{"formula": "MgCdZn3Se5", "sg": "R3m", "xc": "r2SCAN", "lowest optical phonon at the zone centre (negative if imaginary) [cm⁻¹]": 28.92, "mean electronic relative permittivity": 5.935, "long-wavelength refractive index (mean over directions)": 2.436}
{"formula": "TaN2F4", "sg": "P-1", "case": "+3% uniaxial strain along [001], other dimensions held", "xc": "rVV10", "lowest optical phonon at the zone centre (negative if imaginary) [cm⁻¹]": 14.09}
{"formula": "ScIr2AgB2", "sg": "No. 65", "xc": "HSE06", "lowest optical phonon at the zone centre (negative if imaginary) [cm⁻¹]": -73.52}
{"formula": "chalcopyrite CuGaTe2", "sg": "I-42d", "case": "-3% uniaxial strain along [110]", "xc": "HSE06", "lowest optical phonon at the zone centre (negative if imaginary) [cm⁻¹]": 57.03}
{"formula": "SrAl4O7", "sg": "C2/c", "case": "+1% uniaxial strain along [010]", "xc": "r2SCAN", "lowest optical phonon at the zone centre (negative if imaginary) [cm⁻¹]": 100.2, "mean electronic relative permittivity": 2.657, "long-wavelength refractive index (mean over directions)": 1.630, "experiment": "unstrained SrAl4O7 (C2/c): refractive index 1.623 (at 589 nm, middle principal value)"}
{"formula": "BeZn3Hg2S5Se", "sg": "No. 8", "xc": "HSE06", "lowest optical phonon at the zone centre (negative if imaginary) [cm⁻¹]": 24.46}
{"formula": "AgSc3As2Se2", "sg": "No. 115", "xc": "r2SCAN", "lowest optical phonon at the zone centre (negative if imaginary) [cm⁻¹]": 25.89, "mean electronic relative permittivity": 7.072, "long-wavelength refractive index (mean over directions)": 2.659}
{"formula": "MgHfGa2", "sg": "No. 123", "xc": "PBEsol", "lowest optical phonon at the zone centre (negative if imaginary) [cm⁻¹]": 127.5, "resistivity from phonons at 300 K (in the basal plane) [μΩ cm]": 10.90, "resistivity from phonons at 300 K (along c) [μΩ cm]": 9.434, "electron-phonon coupling constant λ": 0.287, "electrons' mean free path at 300 K [nm]": 13.10}
{"formula": "Ga5Al2As4Sb3", "sg": "R3m", "case": "-1.5% biaxial strain in the (10-10) plane", "xc": "SevenNet-0 (machine-learned potential)", "lowest optical phonon at the zone centre (negative if imaginary) [cm⁻¹]": 22.75}
{"formula": "Sr2Sc2O5", "sg": "No. 123", "xc": "HSE06", "lowest optical phonon at the zone centre (negative if imaginary) [cm⁻¹]": -44.10}
{"formula": "Li4NI", "sg": "P4/nmm", "xc": "rVV10", "lowest optical phonon at the zone centre (negative if imaginary) [cm⁻¹]": -199.6}
{"formula": "MgY2SnN4", "sg": "I-42m", "xc": "r2SCAN", "lowest optical phonon at the zone centre (negative if imaginary) [cm⁻¹]": 164.9, "mean electronic relative permittivity": 5.797, "long-wavelength refractive index (mean over directions)": 2.408, "birefringence (extraordinary less ordinary index)": 0.025}
{"formula": "Zr2PdSb3", "sg": "No. 115", "case": "+3% (001) biaxial strain", "xc": "PET-OMat-S (machine-learned potential)", "lowest optical phonon at the zone centre (negative if imaginary) [cm⁻¹]": 56.93}
{"formula": "InGa3P2Sb2", "sg": "No. 160", "case": "[11-20]–[1-100] shear strain: +3%", "xc": "PBEsol", "lowest optical phonon at the zone centre (negative if imaginary) [cm⁻¹]": 27.61}
{"formula": "MoPt2-type VNi2", "case": "uniaxial strain ε = +1% along [001]", "xc": "r2SCAN", "lowest optical phonon at the zone centre (negative if imaginary) [cm⁻¹]": 191.7}
{"formula": "Ba2CN2Br2", "sg": "No. 12", "xc": "r²SCAN+D4", "lowest optical phonon at the zone centre (negative if imaginary) [cm⁻¹]": 62.43, "mean electronic relative permittivity": 3.209, "long-wavelength refractive index (mean over directions)": 1.791}
{"formula": "LaAgO3", "sg": "No. 167", "xc": "SevenNet-l3i5 (machine-learned potential)", "lowest optical phonon at the zone centre (negative if imaginary) [cm⁻¹]": -68.44}
{"formula": "TiNi4Au", "sg": "F-43m", "xc": "HSE06", "lowest optical phonon at the zone centre (negative if imaginary) [cm⁻¹]": 120.8}
{"formula": "V2Ni", "sg": "No. 69", "case": "+1% (010) biaxial strain", "xc": "HSE06", "lowest optical phonon at the zone centre (negative if imaginary) [cm⁻¹]": 124.9}
{"formula": "TaPd", "sg": "No. 129", "case": "uniaxial strain ε = -0.8% along [100]", "xc": "HISS", "lowest optical phonon at the zone centre (negative if imaginary) [cm⁻¹]": 142.9}
{"formula": "AgAl2AsSe2", "sg": "No. 119", "xc": "r2SCAN", "lowest optical phonon at the zone centre (negative if imaginary) [cm⁻¹]": 41.19, "mean electronic relative permittivity": 6.702, "long-wavelength refractive index (mean over directions)": 2.589}
{"formula": "HfCu2", "sg": "P6/mmm", "case": "+2.25% biaxial strain in the (0001) plane, other dimensions held", "xc": "SG4", "lowest optical phonon at the zone centre (negative if imaginary) [cm⁻¹]": 112.1}
{"formula": "magnesium orthosilicate (Mg2SiO4)", "sg": "No. 36", "case": "external pressure of 5 GPa", "xc": "r²SCAN+D3(BJ)", "lowest optical phonon at the zone centre (negative if imaginary) [cm⁻¹]": 110.2, "mean electronic relative permittivity": 3.061, "long-wavelength refractive index (mean over directions)": 1.749, "experiment": "Mg2SiO4 (forsterite) at ambient pressure: refractive index 1.65 (approximate mean index)"}
{"formula": "CuAuCdGeS3Te", "sg": "P1", "case": "at 4 GPa", "xc": "MACE-MPA-0 (machine-learned potential)", "lowest optical phonon at the zone centre (negative if imaginary) [cm⁻¹]": 19.96}